Relaxed structures from a DFT study of Al substituting for Ta at the (11-21) twin boundary in WC-type TaN

They can include metastable forms and reference structures, such as a clean host or a free molecule. Learned potentials proposed many of the starting structures, and made any amorphous part.

A periodic cell (AlN88Ta87), relaxed in r2SCAN with the first 20 atoms held:
176
Lattice="5.0862 6.4738 0 -5.0862 6.4738 0 0 0 29.3503" pbc="T T T"
N 0 4.417 0
N -2.543 7.654 0
N 2.543 7.654 0
N 0 10.891 0
Ta 1.462 3.144 0.832
Ta -1.081 6.381 0.832
Ta 4.005 6.381 0.832
Ta 1.462 9.618 0.832
N -0.186 1.803 1.523
N -2.729 5.04 1.523
N 2.358 5.04 1.523
N -0.186 8.277 1.523
N 0.186 1.803 27.828
N -2.358 5.04 27.828
N 2.729 5.04 27.828
N 0.186 8.277 27.828
Ta -1.462 3.144 28.518
Ta -4.005 6.381 28.518
Ta 1.081 6.381 28.518
Ta -1.462 9.618 28.518
Ta -1.03 3.794 2.081
Ta -3.574 7.031 2.081
Ta 1.513 7.031 2.081
Ta -1.03 10.268 2.081
N -0.183 5.748 2.748
N -2.726 8.985 2.748
N 2.36 8.985 2.748
N -0.183 12.222 2.748
Ta 1.524 4.468 3.415
Ta -1.019 7.705 3.415
Ta 4.067 7.705 3.415
Ta 1.524 10.942 3.414
N -0.177 3.172 4.071
N -2.72 6.409 4.071
N 2.367 6.409 4.071
N -0.176 9.646 4.071
Ta -1.019 5.122 4.723
Ta -3.562 8.359 4.723
Ta 1.524 8.358 4.723
Ta -1.019 11.596 4.723
N -0.172 0.594 5.377
N -2.715 3.83 5.377
N 2.371 3.831 5.377
N -0.171 7.067 5.377
Ta -1.018 2.546 6.034
Ta -3.562 5.782 6.034
Ta 1.525 5.783 6.035
Ta -1.018 9.019 6.034
N -0.17 4.495 6.686
N -2.713 7.732 6.686
N 2.373 7.732 6.687
N -0.17 10.969 6.686
Ta 1.527 3.206 7.344
Ta -1.016 6.442 7.343
Ta 4.069 6.442 7.344
Ta 1.526 9.678 7.344
N -0.169 1.917 7.997
N -2.713 5.153 7.995
N 2.373 5.155 7.998
N -0.169 8.389 7.997
Ta -1.017 3.865 8.652
Ta -3.56 7.102 8.652
Ta 1.526 7.101 8.656
Ta -1.017 10.339 8.654
N -0.167 5.819 9.303
N -2.712 9.054 9.301
N 2.373 9.053 9.308
N -0.171 12.291 9.306
Ta -1.014 1.291 9.968
Ta 1.532 4.527 9.973
Ta -1.014 7.762 9.966
Ta 1.525 10.999 9.963
N -0.171 3.238 10.613
N -2.715 6.471 10.601
N 2.37 6.475 10.623
N -0.173 9.713 10.614
Ta -1.009 5.183 11.271
Ta 4.059 5.178 11.275
Ta -3.555 8.419 11.266
Ta 1.527 8.413 11.28
N -0.173 0.683 11.916
N -2.724 3.906 11.926
N 2.365 3.913 11.916
N -0.16 7.134 11.93
Ta -1.002 2.642 12.607
Ta 1.518 5.824 12.638
Ta -3.563 5.856 12.593
Ta -1.047 9.095 12.61
N -2.685 7.76 13.14
N -0.194 4.623 13.17
N 2.367 7.866 13.171
N -0.197 11.083 13.177
Al 1.456 2.993 13.794
Ta -1.07 6.491 13.835
Ta 4.036 6.544 13.848
Ta 1.461 9.763 13.838
N -0.022 2.034 14.669
N -2.55 5.275 14.682
N -0.009 8.54 14.675
N 2.633 5.42 14.803
Ta -1.491 9.887 15.444
Ta -1.455 3.369 15.488
Ta -3.998 6.599 15.498
Ta 1.093 6.626 15.506
N 0.168 4.742 16.206
N -2.384 7.978 16.183
N 2.719 7.975 16.22
N 0.177 11.191 16.201
Ta 1.028 2.748 16.708
Ta -1.521 5.958 16.758
Ta 3.568 5.972 16.754
Ta 1.013 9.201 16.752
N 0.182 0.775 17.412
N -2.365 4.002 17.416
N 2.702 4.011 17.405
N 0.17 7.249 17.418
Ta -1.529 2.049 18.083
Ta -4.073 5.28 18.081
Ta 1.006 5.282 18.085
Ta -1.541 8.53 18.06
N 0.176 3.335 18.734
N -2.372 6.578 18.737
N 2.714 6.574 18.746
N 0.168 9.809 18.738
Ta 1.015 1.382 19.379
Ta -1.527 4.615 19.389
Ta 3.557 4.615 19.386
Ta 1.014 7.854 19.388
N 0.166 5.903 20.048
N -2.376 9.138 20.04
N 2.711 9.138 20.048
N 0.168 12.376 20.047
Ta 1.016 3.942 20.697
Ta -1.529 7.181 20.695
Ta 3.559 7.179 20.698
Ta 1.015 10.417 20.698
N 0.169 1.987 21.353
N -2.375 5.225 21.354
N 2.712 5.224 21.355
N 0.167 8.461 21.354
Ta -1.527 3.27 22.007
Ta -4.07 6.507 22.006
Ta 1.016 6.507 22.007
Ta -1.527 9.744 22.006
N 0.17 4.553 22.665
N -2.373 7.79 22.664
N 2.713 7.79 22.665
N 0.17 11.027 22.665
Ta 1.018 2.597 23.317
Ta -1.526 5.834 23.317
Ta 3.561 5.834 23.317
Ta 1.018 9.071 23.317
N 0.171 0.638 23.973
N -2.372 3.875 23.974
N 2.714 3.875 23.973
N 0.171 7.112 23.974
Ta 1.018 5.16 24.628
Ta -1.525 8.397 24.627
Ta 3.561 8.397 24.628
Ta 1.018 11.634 24.628
N 0.176 3.203 25.28
N -2.367 6.44 25.28
N 2.719 6.44 25.28
N 0.176 9.677 25.28
Ta -1.525 4.493 25.936
Ta -4.068 7.73 25.936
Ta 1.018 7.73 25.936
Ta -1.525 10.967 25.936
N 0.183 5.767 26.602
N -2.36 9.004 26.602
N 2.726 9.004 26.602
N 0.183 12.241 26.602
Ta 1.029 3.807 27.27
Ta -1.514 7.044 27.27
Ta 3.572 7.044 27.27
Ta 1.029 10.28 27.27

A periodic cell (AlN88Ta87), relaxed in r2SCAN with the first 20 atoms held:
176
Lattice="5.0862 6.4738 0 -5.0862 6.4738 0 0 0 29.3503" pbc="T T T"
N 0 4.417 0
N -2.543 7.654 0
N 2.543 7.654 0
N 0 10.891 0
Ta 1.462 3.144 0.832
Ta -1.081 6.381 0.832
Ta 4.005 6.381 0.832
Ta 1.462 9.618 0.832
N -0.186 1.803 1.523
N -2.729 5.04 1.523
N 2.358 5.04 1.523
N -0.186 8.277 1.523
N 0.186 1.803 27.828
N -2.358 5.04 27.828
N 2.729 5.04 27.828
N 0.186 8.277 27.828
Ta -1.462 3.144 28.518
Ta -4.005 6.381 28.518
Ta 1.081 6.381 28.518
Ta -1.462 9.618 28.518
Ta -1.03 3.799 2.081
Ta -3.573 7.036 2.081
Ta 1.513 7.036 2.081
Ta -1.03 10.273 2.081
N -0.184 5.755 2.748
N -2.728 8.992 2.748
N 2.359 8.992 2.748
N -0.184 12.229 2.748
Ta 1.523 4.478 3.416
Ta -1.02 7.714 3.415
Ta 4.066 7.715 3.416
Ta 1.523 10.952 3.416
N -0.179 3.184 4.07
N -2.721 6.421 4.071
N 2.364 6.421 4.071
N -0.178 9.658 4.07
Ta -1.021 5.137 4.724
Ta -3.564 8.374 4.724
Ta 1.522 8.373 4.723
Ta -1.021 11.611 4.724
N -0.174 0.612 5.377
N -2.717 3.848 5.376
N 2.368 3.849 5.376
N -0.174 7.084 5.377
Ta -1.021 2.566 6.034
Ta -3.565 5.804 6.037
Ta 1.52 5.801 6.035
Ta -1.022 9.039 6.033
N -0.174 4.52 6.684
N -2.716 7.754 6.684
N 2.368 7.753 6.686
N -0.174 10.992 6.685
Ta 1.527 3.228 7.348
Ta -1.024 6.468 7.347
Ta 4.066 6.468 7.348
Ta 1.521 9.704 7.343
N -0.172 1.944 7.997
N -2.718 5.18 7.992
N 2.368 5.179 7.999
N -0.172 8.415 7.993
Ta -1.023 3.894 8.656
Ta -3.569 7.139 8.662
Ta 1.521 7.128 8.656
Ta -1.028 10.366 8.65
N -0.175 5.848 9.304
N -2.721 9.109 9.301
N 2.367 9.085 9.301
N -0.176 12.328 9.303
Ta -0.999 1.329 9.967
Ta 1.518 4.544 9.974
Ta -3.563 4.566 9.957
Ta -1.028 7.801 9.964
N -0.182 3.3 10.595
N -2.733 6.496 10.626
N 2.361 6.514 10.613
N -0.177 9.749 10.602
Al -3.529 8.38 11.204
Ta -1.026 5.219 11.257
Ta 4.058 5.228 11.269
Ta 1.527 8.456 11.26
N -0.179 0.685 11.94
N -2.729 3.946 11.922
N 2.365 3.979 11.913
N -0.184 7.184 11.923
Ta -1.016 2.664 12.581
Ta -3.578 5.91 12.58
Ta 1.517 5.894 12.603
Ta -1.037 9.135 12.566
N -2.752 7.898 13.075
N -0.183 4.656 13.158
N 2.362 7.909 13.154
N -0.187 11.139 13.157
Ta 1.488 3.255 13.778
Ta -1.086 6.575 13.829
Ta 4.004 6.564 13.834
Ta 1.461 9.804 13.83
N 0.012 2.058 14.68
N -2.542 5.307 14.677
N 2.545 5.302 14.68
N 0.004 8.539 14.679
Ta -1.458 3.349 15.49
Ta -4.01 6.58 15.498
Ta 1.076 6.576 15.499
Ta -1.475 9.822 15.483
N 0.172 4.695 16.205
N -2.368 7.93 16.183
N 2.722 7.924 16.19
N 0.176 11.155 16.192
Ta 1.016 2.693 16.742
Ta -1.522 5.926 16.747
Ta 3.565 5.923 16.746
Ta 1.021 9.162 16.743
N 0.176 0.732 17.416
N -2.365 3.968 17.412
N 2.717 3.97 17.412
N 0.175 7.208 17.417
Ta -1.531 2.008 18.077
Ta -4.075 5.244 18.079
Ta 1.01 5.245 18.083
Ta -1.533 8.485 18.075
N 0.172 3.3 18.738
N -2.371 6.539 18.737
N 2.715 6.538 18.739
N 0.171 9.773 18.737
Ta 1.016 1.345 19.386
Ta -1.529 4.582 19.387
Ta 3.558 4.582 19.387
Ta 1.015 7.82 19.387
N 0.168 5.871 20.045
N -2.374 9.107 20.043
N 2.712 9.107 20.044
N 0.168 12.344 20.044
Ta 1.016 3.914 20.698
Ta -1.527 7.151 20.697
Ta 3.559 7.151 20.698
Ta 1.016 10.388 20.698
N 0.169 1.96 21.353
N -2.374 5.197 21.353
N 2.712 5.197 21.353
N 0.169 8.434 21.353
Ta -1.527 3.246 22.008
Ta -4.069 6.483 22.007
Ta 1.017 6.483 22.008
Ta -1.526 9.72 22.008
N 0.17 4.531 22.664
N -2.373 7.768 22.664
N 2.713 7.768 22.664
N 0.17 11.005 22.664
Ta 1.018 2.578 23.317
Ta -1.525 5.815 23.317
Ta 3.561 5.815 23.317
Ta 1.018 9.052 23.317
N 0.172 0.622 23.973
N -2.372 3.858 23.973
N 2.715 3.858 23.973
N 0.172 7.095 23.973
Ta 1.019 5.146 24.628
Ta -1.524 8.383 24.628
Ta 3.562 8.383 24.628
Ta 1.019 11.62 24.628
N 0.176 3.191 25.279
N -2.367 6.428 25.279
N 2.72 6.428 25.279
N 0.176 9.665 25.279
Ta -1.524 4.484 25.936
Ta -4.067 7.721 25.936
Ta 1.019 7.721 25.936
Ta -1.524 10.958 25.936
N 0.183 5.76 26.602
N -2.36 8.997 26.601
N 2.726 8.997 26.601
N 0.183 12.233 26.601
Ta 1.029 3.802 27.27
Ta -1.514 7.039 27.27
Ta 3.573 7.039 27.27
Ta 1.029 10.276 27.27

A periodic cell (AlN88Ta87), relaxed in r2SCAN with the first 20 atoms held:
176
Lattice="5.0862 6.4738 0 -5.0862 6.4738 0 0 0 29.3503" pbc="T T T"
N 0 4.417 0
N -2.543 7.654 0
N 2.543 7.654 0
N 0 10.891 0
Ta 1.462 3.144 0.832
Ta -1.081 6.381 0.832
Ta 4.005 6.381 0.832
Ta 1.462 9.618 0.832
N -0.186 1.803 1.523
N -2.729 5.04 1.523
N 2.358 5.04 1.523
N -0.186 8.277 1.523
N 0.186 1.803 27.828
N -2.358 5.04 27.828
N 2.729 5.04 27.828
N 0.186 8.277 27.828
Ta -1.462 3.144 28.518
Ta -4.005 6.381 28.518
Ta 1.081 6.381 28.518
Ta -1.462 9.618 28.518
Ta -1.031 3.801 2.079
Ta -3.575 7.038 2.079
Ta 1.512 7.038 2.079
Ta -1.031 10.275 2.079
N -0.187 5.758 2.747
N -2.73 8.995 2.747
N 2.356 8.995 2.747
N -0.187 12.232 2.747
Ta 1.52 4.482 3.413
Ta -1.024 7.719 3.413
Ta 4.063 7.719 3.413
Ta 1.52 10.956 3.413
N -0.183 3.189 4.069
N -2.726 6.426 4.069
N 2.36 6.426 4.069
N -0.183 9.663 4.069
Ta -1.026 5.144 4.72
Ta -3.569 8.38 4.72
Ta 1.517 8.38 4.72
Ta -1.026 11.617 4.72
N -0.18 0.618 5.374
N -2.723 3.856 5.373
N 2.363 3.856 5.374
N -0.18 7.093 5.375
Ta -1.028 2.575 6.03
Ta -3.571 5.811 6.03
Ta 1.515 5.811 6.03
Ta -1.028 9.048 6.03
N -0.182 4.529 6.681
N -2.725 7.765 6.683
N 2.361 7.765 6.682
N -0.182 11.001 6.682
Ta 1.513 3.242 7.339
Ta -1.03 6.479 7.339
Ta 4.058 6.478 7.338
Ta 1.513 9.715 7.339
N -0.183 1.956 7.988
N -2.726 5.194 7.992
N 2.36 5.192 7.994
N -0.185 8.43 7.994
Ta -1.028 3.91 8.65
Ta -3.576 7.147 8.65
Ta 1.512 7.146 8.649
Ta -1.032 10.383 8.65
N -0.184 5.869 9.298
N -2.73 9.101 9.304
N 2.355 9.098 9.296
N -0.183 12.332 9.298
Ta -1.04 1.331 9.95
Ta -3.576 4.578 9.961
Ta 1.507 4.575 9.96
Ta -1.035 7.817 9.963
N -0.203 3.318 10.6
N -2.736 6.536 10.603
N 2.355 6.531 10.604
N -0.193 9.769 10.609
Ta 1.499 2.001 11.266
Ta 4.059 5.24 11.273
Ta -1.03 5.251 11.265
Ta 1.52 8.477 11.259
N -0.191 0.682 11.928
N -2.717 3.991 11.909
N 2.339 3.956 11.93
N -0.187 7.205 11.938
Al -1.135 2.739 12.343
Ta -3.591 5.917 12.596
Ta 1.51 5.919 12.613
Ta -1.048 9.158 12.601
N -2.752 7.916 13.138
N -0.196 4.689 13.154
N 2.435 7.962 13.153
N -0.194 11.149 13.165
Ta 1.387 3.289 13.847
Ta -1.078 6.561 13.844
Ta 3.991 6.636 13.841
Ta 1.459 9.81 13.833
N -2.542 5.293 14.668
N 2.555 5.309 14.66
N 0.011 8.546 14.678
N 0.119 2.021 14.893
Ta -1.436 3.296 15.466
Ta -4.006 6.569 15.518
Ta 1.087 6.559 15.505
Ta -1.464 9.82 15.497
N 0.197 4.66 16.19
N -2.347 7.91 16.2
N 2.745 7.895 16.188
N 0.186 11.142 16.196
Ta -1.506 5.898 16.745
Ta 1.04 9.146 16.741
Ta 1.044 2.67 16.782
Ta 3.579 5.908 16.752
N 0.193 0.709 17.443
N -2.34 3.94 17.397
N 2.738 3.953 17.424
N 0.19 7.188 17.42
Ta -1.521 1.988 18.086
Ta -4.058 5.223 18.085
Ta 1.027 5.229 18.087
Ta -1.511 8.463 18.085
N 0.187 3.283 18.75
N -2.355 6.516 18.742
N 2.729 6.521 18.746
N 0.189 9.756 18.741
Ta 1.03 1.325 19.4
Ta -1.513 4.564 19.388
Ta 3.573 4.566 19.393
Ta 1.029 7.803 19.39
N 0.181 5.855 20.049
N 2.725 9.09 20.047
N -2.359 9.09 20.051
N 0.182 12.326 20.052
Ta 1.029 3.899 20.704
Ta -1.513 7.135 20.703
Ta 3.572 7.135 20.705
Ta 1.03 10.373 20.702
N 0.181 1.947 21.36
N -2.362 5.183 21.357
N 2.724 5.184 21.359
N 0.181 8.421 21.357
Ta -1.515 3.234 22.011
Ta -4.059 6.469 22.014
Ta 1.027 6.471 22.012
Ta -1.515 9.707 22.012
N 0.18 4.52 22.668
N -2.363 7.757 22.668
N 2.723 7.757 22.668
N 0.18 10.993 22.668
Ta 1.027 2.568 23.322
Ta -1.516 5.804 23.321
Ta 3.57 5.804 23.322
Ta 1.027 9.042 23.321
N 0.179 0.613 23.977
N -2.364 3.85 23.976
N 2.722 3.85 23.976
N 0.179 7.087 23.976
Ta 1.025 5.138 24.631
Ta -1.517 8.375 24.631
Ta 3.569 8.375 24.631
Ta 1.026 11.612 24.631
N 0.182 3.185 25.281
N -2.361 6.422 25.281
N 2.725 6.422 25.281
N 0.182 9.659 25.281
Ta -1.52 4.479 25.938
Ta -4.063 7.716 25.938
Ta 1.023 7.716 25.938
Ta -1.52 10.953 25.938
N 0.186 5.756 26.603
N -2.357 8.993 26.603
N 2.729 8.993 26.603
N 0.186 12.23 26.603
Ta 1.032 3.8 27.271
Ta -1.512 7.037 27.271
Ta 3.575 7.037 27.271
Ta 1.032 10.273 27.271

A slab (AlN88Ta87, net moment 0.4 μB), relaxed in r2SCAN with the first 20 atoms held:
176
Lattice="5.0862 6.4738 0 -5.0862 6.4738 0 0 0 41.15" pbc="T T F"
N 0.192 1.809 18.744
N -2.351 5.046 18.744
N 2.735 5.046 18.744
N 0.192 8.283 18.744
Ta -1.455 3.15 19.436
Ta -3.998 6.387 19.436
Ta 1.088 6.387 19.436
Ta -1.455 9.624 19.436
N 0.006 4.425 20.268
N -2.537 7.662 20.268
N 2.549 7.662 20.268
N 0.006 10.899 20.268
Ta 1.469 3.154 21.1
Ta -1.074 6.39 21.1
Ta 4.012 6.39 21.1
Ta 1.469 9.627 21.1
N -0.179 1.813 21.79
N -2.722 5.05 21.79
N 2.364 5.05 21.79
N -0.179 8.287 21.79
Al -3.588 4.842 5.899
Ta -1.479 3.306 6.507
Ta 1.135 6.463 6.534
Ta -1.417 9.684 6.5
N 0.098 4.68 7.064
N 2.699 7.888 7.113
N -2.313 7.989 7.093
N 0.067 11.087 7.132
Ta -1.545 5.961 7.629
Ta 1.029 2.632 7.682
Ta 3.595 5.946 7.703
Ta 1.029 9.126 7.699
N 2.744 3.969 8.33
N 0.223 7.184 8.333
N 0.16 0.778 8.413
N -2.34 3.971 8.361
Ta -1.512 2.002 9.027
Ta 1.021 5.223 9.008
Ta -4.061 5.277 8.953
Ta -1.522 8.487 9.021
N -2.361 6.534 9.638
N 0.193 3.29 9.653
N 2.735 6.513 9.664
N 0.193 9.762 9.669
Ta 1.02 1.337 10.316
Ta -1.521 4.584 10.3
Ta 3.581 4.573 10.315
Ta 1.027 7.804 10.325
N 0.184 5.858 10.964
N -2.359 9.104 10.975
N 2.726 9.104 10.97
N 0.187 12.337 10.966
Ta 1.032 3.907 11.622
Ta -1.514 7.145 11.622
Ta 3.572 7.141 11.63
Ta 1.027 10.388 11.61
N 0.18 1.958 12.278
N -2.364 5.195 12.269
N 2.724 5.19 12.28
N 0.18 8.43 12.279
Ta -1.515 3.244 12.928
Ta -4.057 6.479 12.93
Ta 1.029 6.478 12.933
Ta -1.512 9.716 12.932
N 0.182 4.528 13.584
N -2.36 7.766 13.586
N 2.724 7.766 13.587
N 0.182 11.002 13.584
Ta 1.029 2.576 14.24
Ta -1.514 5.814 14.238
Ta 3.574 5.813 14.241
Ta 1.03 9.051 14.238
N 0.183 0.622 14.894
N -2.361 3.859 14.892
N 2.725 3.857 14.895
N 0.183 7.095 14.894
Ta 1.029 5.146 15.549
Ta -1.514 8.383 15.549
Ta 3.572 8.384 15.549
Ta 1.03 11.62 15.549
N 0.186 3.193 16.198
N -2.357 6.43 16.198
N 2.729 6.43 16.199
N 0.186 9.666 16.198
Ta -1.515 4.487 16.855
Ta -4.058 7.723 16.856
Ta 1.028 7.723 16.855
Ta -1.515 10.96 16.856
N 0.192 5.763 17.52
N -2.351 9 17.521
N 2.735 9 17.52
N 0.192 12.237 17.521
Ta 1.038 3.806 18.189
Ta -1.505 7.043 18.189
Ta 3.581 7.043 18.189
Ta 1.038 10.28 18.189
Ta -1.025 3.81 22.346
Ta -3.568 7.047 22.346
Ta 1.519 7.047 22.346
Ta -1.024 10.284 22.346
N -0.179 5.767 23.015
N -2.722 9.004 23.015
N 2.364 9.004 23.015
N -0.179 12.24 23.015
Ta 1.528 4.49 23.68
Ta -1.015 7.727 23.68
Ta 4.071 7.727 23.68
Ta 1.528 10.964 23.68
N -0.173 3.196 24.337
N -2.716 6.433 24.337
N 2.37 6.433 24.337
N -0.173 9.67 24.337
Ta -1.016 5.15 24.987
Ta -3.559 8.387 24.987
Ta 1.527 8.387 24.987
Ta -1.016 11.624 24.987
N -0.169 0.624 25.641
N -2.712 3.861 25.641
N 2.374 3.861 25.641
N -0.169 7.098 25.641
Ta -1.016 2.579 26.296
Ta -3.56 5.816 26.296
Ta 1.527 5.816 26.296
Ta -1.016 9.053 26.296
N -0.169 4.532 26.95
N -2.712 7.769 26.95
N 2.374 7.769 26.95
N -0.169 11.006 26.95
Ta 1.526 3.245 27.605
Ta -1.017 6.482 27.605
Ta 4.07 6.482 27.605
Ta 1.526 9.719 27.605
N -0.167 1.959 28.259
N -2.711 5.196 28.259
N 2.376 5.196 28.259
N -0.167 8.432 28.259
Ta -1.014 3.91 28.915
Ta -3.558 7.147 28.915
Ta 1.529 7.147 28.915
Ta -1.014 10.384 28.915
N -0.167 5.863 29.567
N -2.71 9.1 29.567
N 2.376 9.1 29.567
N -0.167 12.337 29.567
Ta -1.02 1.338 30.22
Ta -3.563 4.575 30.22
Ta 1.523 4.575 30.22
Ta -1.02 7.812 30.22
N -0.174 3.297 30.871
N -2.717 6.534 30.871
N 2.369 6.534 30.871
N -0.174 9.771 30.871
Ta 1.529 2.013 31.536
Ta -1.014 5.25 31.536
Ta 4.072 5.25 31.536
Ta 1.529 8.486 31.536
N -0.181 0.725 32.187
N -2.724 3.962 32.187
N 2.363 3.962 32.187
N -0.18 7.199 32.187
Ta -1.004 2.657 32.864
Ta -3.547 5.894 32.864
Ta 1.539 5.894 32.864
Ta -1.004 9.131 32.864
N -0.122 4.687 33.43
N -2.665 7.924 33.43
N 2.421 7.924 33.43
N -0.122 11.161 33.43
Ta 1.362 3.21 34.163
Ta -1.181 6.446 34.163
Ta 3.905 6.447 34.163
Ta 1.362 9.683 34.163
N -0.159 2.066 34.648
N -2.702 5.303 34.648
N 2.384 5.303 34.648
N -0.159 8.54 34.648

A slab (AlN88Ta87, net moment 0.2 μB), relaxed in r2SCAN with the first 20 atoms held:
176
Lattice="5.0862 6.4738 0 -5.0862 6.4738 0 0 0 41.15" pbc="T T F"
N 0.192 1.809 18.744
N -2.351 5.046 18.744
N 2.735 5.046 18.744
N 0.192 8.283 18.744
Ta -1.455 3.15 19.436
Ta -3.998 6.387 19.436
Ta 1.088 6.387 19.436
Ta -1.455 9.624 19.436
N 0.006 4.425 20.268
N -2.537 7.662 20.268
N 2.549 7.662 20.268
N 0.006 10.899 20.268
Ta 1.469 3.154 21.1
Ta -1.074 6.39 21.1
Ta 4.012 6.39 21.1
Ta 1.469 9.627 21.1
N -0.179 1.813 21.79
N -2.722 5.05 21.79
N 2.364 5.05 21.79
N -0.179 8.287 21.79
Ta -1.458 3.232 6.516
Ta 1.101 6.477 6.529
Ta -1.407 9.734 6.51
Al -3.863 6.654 6.551
N 0.114 4.678 7.077
N 2.692 7.898 7.082
N -2.384 7.976 7.112
N 0.039 11.06 7.141
Ta -1.505 5.922 7.65
Ta 1.013 2.711 7.685
Ta 3.573 5.925 7.681
Ta 1.026 9.155 7.683
N -2.335 3.978 8.309
N 2.737 3.974 8.345
N 0.218 7.195 8.326
N 0.201 0.756 8.368
Ta -1.511 2 9.019
Ta -4.063 5.249 8.965
Ta 1.027 5.235 9.022
Ta -1.534 8.484 9.016
N 0.185 3.292 9.667
N -2.361 6.524 9.655
N 2.736 6.52 9.662
N 0.19 9.759 9.671
Ta 1.027 1.336 10.316
Ta -1.52 4.581 10.305
Ta 3.575 4.57 10.32
Ta 1.028 7.81 10.32
N 0.183 5.862 10.968
N -2.364 9.099 10.973
N 2.727 9.102 10.966
N 0.184 12.335 10.96
Ta 1.029 3.907 11.626
Ta -1.516 7.143 11.622
Ta 3.572 7.142 11.625
Ta 1.028 10.385 11.613
N 0.18 1.956 12.276
N -2.364 5.192 12.272
N 2.723 5.19 12.28
N 0.179 8.429 12.277
Ta -1.515 3.243 12.929
Ta -4.058 6.478 12.929
Ta 1.029 6.479 12.932
Ta -1.513 9.715 12.933
N 0.181 4.528 13.585
N -2.361 7.765 13.585
N 2.725 7.766 13.585
N 0.182 11.001 13.584
Ta 1.028 2.575 14.24
Ta -1.514 5.813 14.239
Ta 3.573 5.812 14.241
Ta 1.029 9.05 14.239
N 0.182 0.621 14.893
N -2.361 3.858 14.892
N 2.725 3.857 14.894
N 0.182 7.095 14.893
Ta 1.029 5.146 15.549
Ta -1.514 8.383 15.549
Ta 3.572 8.383 15.549
Ta 1.029 11.62 15.549
N 0.186 3.192 16.198
N -2.357 6.429 16.198
N 2.729 6.429 16.198
N 0.186 9.666 16.198
Ta -1.515 4.486 16.855
Ta -4.058 7.723 16.856
Ta 1.028 7.723 16.855
Ta -1.515 10.96 16.856
N 0.192 5.763 17.52
N -2.352 9 17.52
N 2.735 9 17.52
N 0.192 12.237 17.52
Ta 1.038 3.806 18.189
Ta -1.505 7.043 18.189
Ta 3.581 7.043 18.189
Ta 1.038 10.28 18.189
Ta -1.025 3.81 22.346
Ta -3.568 7.047 22.346
Ta 1.519 7.047 22.346
Ta -1.025 10.284 22.346
N -0.179 5.767 23.015
N -2.722 9.004 23.015
N 2.364 9.004 23.015
N -0.179 12.24 23.015
Ta 1.528 4.49 23.68
Ta -1.015 7.727 23.68
Ta 4.071 7.727 23.68
Ta 1.528 10.964 23.68
N -0.173 3.196 24.337
N -2.716 6.433 24.337
N 2.37 6.433 24.337
N -0.173 9.67 24.337
Ta -1.016 5.15 24.987
Ta -3.559 8.387 24.987
Ta 1.527 8.387 24.987
Ta -1.016 11.624 24.987
N -0.169 0.624 25.641
N -2.712 3.861 25.641
N 2.374 3.861 25.641
N -0.169 7.098 25.641
Ta -1.017 2.579 26.296
Ta -3.56 5.816 26.296
Ta 1.526 5.816 26.296
Ta -1.017 9.053 26.296
N -0.169 4.532 26.95
N -2.712 7.769 26.95
N 2.374 7.769 26.95
N -0.169 11.006 26.95
Ta 1.526 3.245 27.605
Ta -1.017 6.482 27.605
Ta 4.069 6.482 27.605
Ta 1.526 9.719 27.605
N -0.168 1.958 28.259
N -2.711 5.195 28.259
N 2.376 5.195 28.259
N -0.168 8.432 28.259
Ta -1.014 3.91 28.914
Ta -3.558 7.147 28.914
Ta 1.528 7.147 28.914
Ta -1.015 10.384 28.914
N -0.167 5.863 29.567
N -2.71 9.1 29.567
N 2.376 9.1 29.567
N -0.167 12.337 29.567
Ta -1.02 1.338 30.22
Ta -3.563 4.575 30.22
Ta 1.523 4.575 30.22
Ta -1.02 7.812 30.22
N -0.174 3.297 30.871
N -2.717 6.534 30.871
N 2.369 6.534 30.871
N -0.174 9.771 30.871
Ta 1.529 2.013 31.536
Ta -1.014 5.25 31.536
Ta 4.072 5.25 31.535
Ta 1.529 8.486 31.535
N -0.181 0.725 32.187
N -2.724 3.962 32.187
N 2.363 3.962 32.187
N -0.181 7.199 32.187
Ta -1.004 2.657 32.864
Ta -3.547 5.894 32.864
Ta 1.539 5.894 32.864
Ta -1.004 9.131 32.864
N -0.122 4.687 33.43
N -2.665 7.924 33.43
N 2.421 7.924 33.43
N -0.122 11.161 33.43
Ta 1.362 3.209 34.163
Ta -1.181 6.446 34.163
Ta 3.905 6.446 34.163
Ta 1.362 9.683 34.163
N -0.159 2.066 34.648
N -2.702 5.303 34.648
N 2.384 5.303 34.648
N -0.159 8.54 34.648
